monoclinic ZrO2 [P21/c], zirconium-site gallium paired with oxygen-site carbon, charge +2, at a 3-fold site of O, C1 symmetry
functional: RPBE at r2SCAN's lattice
mean distance from C to 2 O neighbours (for the defect's C): 1.344 Å

ordered Hf0.5Zr0.5O2 [Pc], hafnium-site gallium paired with oxygen-site carbon, polar orthorhombic phase, Hf and Zr in alternate (001) planes, charge +1, at a 4-fold site of O, C1 symmetry
functional: RPBE at r2SCAN's lattice
mean distance from C to 2 O neighbours (for the defect's C): 1.479 Å

bixbyite In2O3 [Ia-3], indium-site gallium paired with oxygen-site carbon, charge +4, C1 symmetry
functional: HSE06 at r2SCAN's lattice
remark: the defect has a further local mode, which wasn't calculated
mean distance from C to 2 O neighbours (for the defect's C): 1.263 Å